| compound | space group | functional | remark | magnetic moment [Bohr magnetons per atom] |
|---|---|---|---|---|
| HoBi2O4Cl | P4/mmm | r2SCAN+rVV10 | 4f moments left out | 0.00 |
| tetragonal Rb3SiF7 | P4/mbm, No. 127 | r2SCAN meta-GGA | - | 0.00 |